[r2SCAN+rVV10] HfNb2C2 (Immm): shear modulus G = 140 GPa, Young's modulus of elasticity = 346 GPa